Crystal  Case  Functional  Remark  Surface energy (mean of both faces, relative to the crystal and free HF at 0 K) [J m⁻²]  ΔE vs. bulk m-phase (P21/c) and free HF at 0 K [meV per cation]  E_ads per HF on the clean slab (negative if exothermic) [eV]
unsupported 6-cation-layer Hf0.5Zr0.5O2 (100) slab cleaved from the monoclinic P21/c phase  alternating Hf/Zr layers, coverage of 2 HF per 27 Å² surface cell on each side  r2SCAN+rVV10  not checked against measurements  -0.75  -214.7  -2.412